RPBE ΔSCF on r2SCAN+rVV10 geometries predicts that a surface Co atom (bonded to 9 Co, and to Cl and Mo of the adsorbate; 0.1 Å above the adsorbate-free surface's top heavy atom; one of 2 alike) beside intact adsorbed MoOCl4 on bare Co(0001) (coverage 1.19 per nm²) (remark: its lab check passed, but had no case like this; its calibration, in a metal, may not carry over; at best metastable, as a reacted form is lower; about the mean of a spin-split line) has an E_B(Co 2p3/2) (E_F = 0, calibrated to one experimental line) of 778.06 eV.